Simulation summary

Crystal  Space group  System  Theory  Remark  Result  experimental value
amorphous InGaZnO$_{4}$ with a low mass density of 5.24 g cm⁻³  -  O atom (of a hydroxyl; neighbours Ga at 1.89 Å (which has 4 O), In at 2.31 Å (4 O); H at 0.975 Å; 0.97 Å from the defect) at interstitial H (charge -1; as a hydroxyl; nearest metals Ga at 2.5 Å, In at 2.8 Å, Zn at 3.1 Å, Ga at 3.2 Å and Zn at 5.4 Å)  DFT (r2SCAN)  not checked against measurements; a learned potential made the glass; it may ionize in a larger cell; metals trap two of the electrons, and in HSE06 such forms are almost never as stable as charge +1; includes a lasting rearrangement of the glass; without the cell's charged background, about 0.2 eV higher per unit of positive charge; with the core hole its sign may differ  initial-state O 1s binding-energy shift (relative to its element's mean in the defect-free film) 0.99 eV; initial-state O 1s binding-energy shift (relative to the same atom without the defect) 0.73 eV  -
the aqueous reaction H3PO4 + Si(OH)3(OSiH3) → Si(OH)3(OP(O)(OH)2) + SiH3(OH)  -  undissociated molecules at 1 mol/L in pure water, no explicit solvent  ωB97M-V/SMD//B3LYP-D4  checked against only a few measurements  Gibbs energy of reaction at 25 °C 12.1 kJ/mol; electronic energy of reaction 6.0 kJ/mol  -
gaseous W(CO)(PH3)  -  name: carbonyl(phosphine)tungsten  binary-encounter-Bethe (BEB) theory on Hartree-Fock orbitals with an ωB97M-V threshold  not checked against measurements; Hartree-Fock's electronic state may differ from DFT's  peak total electron-impact ionization cross section 14.3 Å²; electron energy at the peak of the ionization cross section 66 eV  -
non-crystalline In-Ga oxide of metal composition In:Ga = 1:1  -  O atom (bonded to 1 In and 2 Ga; 3.17 Å from the defect) at an O vacancy (charge +2; the missing O was bonded to 1 In and 2 Ga; nearest metals Ga at 1.9 Å, In at 2.5 Å, Ga at 2.7 Å, In at 3.4 Å and Ga at 3.5 Å)  DFT (r2SCAN)  such values missed their lab check; a learned potential made the glass; includes a lasting rearrangement of the glass  quadrupole coupling C_Q of ¹⁷O 4.80 MHz; field-gradient asymmetry η 0.68  -
(110) surface of silicon with every outermost atom terminated by a single hydrogen atom  -  etch step (*Si)(*SiH)2SiH + CF2(g) → (*SiH)2SiH-CF2-*Si (CF2 inserting into the Si-Si back bond), cell area 1.25 nm²  RPBE//r²SCAN+rVV10  not checked against measurements  adsorption energy before reaction (negative if bound) 0.09 eV; reaction energy (from the separated reactants to the product) -0.28 eV  -
aqueous cleavage of the Si-Br bond of Si(SiH3)3-Br (a cluster model of silicon after a halogen's etch) by HO2⁻ (keeping its O-O bond)  -  3 additional explicit H₂O, etchant at 1 mol L⁻¹, associative reaction path  ωB97M-V/SMD//B3LYP-D4  this method missed its lab check; no saddle was found, so a constrained structure stands in for it  electronic energy of the first transition state relative to the separated reactants (Si-O forms) -27.6 kJ/mol  -
TaPt3  Pmmn  r2SCAN structure, axes a < c < b  r²SCAN with spin–orbit coupling  -  product ρλ of resistivity and mean free path (constant mean free path, along a) 15.4 ×10⁻¹⁶ Ω m²; product ρλ of resistivity and mean free path (constant mean free path, along b) 14.6 ×10⁻¹⁶ Ω m²; product ρλ of resistivity and mean free path (constant mean free path, along c) 34.4 ×10⁻¹⁶ Ω m²; product ρλ of resistivity and mean free path (constant mean free path, from the conductivity's mean over directions) 18.4 ×10⁻¹⁶ Ω m²  -
yttrium platinum arsenide (YPtAs)  #194  -  DFT (r2SCAN)  -  lattice constant a 4.266 Å; lattice constant c 15.373 Å  a = 4.25, c = 15.165 Å (AlB2-derivative)
C  Fd-3m  B on C's site next to interstitial H, charge 0, C1 but nearly Cs symmetry, local vibrational mode: the highest of 3, an asymmetric C-H-B stretch  RPBE at r²SCAN's lattice  -  harmonic wavenumber 2628 cm-1  -
gas-phase dissociative ionization e⁻ + Hf(OtBu)2 → Hf(OtBu) + OtBu⁺ (rearranged) + 2 e⁻  -  -  B2GP-PLYP-D3(BJ)//ωB97X-D3(BJ)  not checked against measurements  thermochemical threshold energy at 0 K 11.31 eV  -
Cl-transfer step from adsorbed Al(CH$_{3}$)$_{2}$Cl to the Rh(211) surface, Al(CH$_{3}$)$_{2}$Cl* → Al(CH$_{3}$)$_{2}$* + Cl*  -  -  RPBE//rev-vdW-DF2  this method puts whole depositions too far uphill  reaction energy (each species adsorbed separately) -0.25 eV  -
amorphous SiO2 with 4.1 OH per nm²  -  etch step (*O)3SiF + HBr(g) → (*O)2SiBrF + *OH (HBr breaking the Si-O back bond), at the Si that starts bonded to F at 1.56, O at 1.61, O at 1.62 and O at 1.63 Å, whose 1.63 Å bond breaks, 1.45 nm² cell  r²SCAN+rVV10  one patch of a glass that a learned potential made; one site of one small amorphous model; the surface is metastable, as it has a lower form; charges from the smooth valence density  Bader charge of the reacting O atom at the transition state -1.50 e; Bader charge of the reacting Si atom at the transition state 3.13 e; Bader charge of the reacting Br atom at the transition state -0.63 e; Bader charge of the reacting H atom at the transition state 0.68 e  -